Calculated properties

r2SCAN molecular dynamics predicts that the recoil ejection of CuO from the surface of initially bare Cu(111), then modified (added O: 4.6 per nm²) (kick along the outward normal to the group CuO as a whole with ligands that it shared with its neighbours, which has 9 Cu-Cu and 2 O-Cu bonds to the surface and whose Cu lies 1.10 Å below the highest atom, 0.66 nm² cell at 0 K, one trajectory after a recoil of 7.869 eV) has a restoring force on CuO at 128.42 fs of 1.89 eV/Å and a restoring force on CuO at 180.31 fs of 0.42 eV/Å.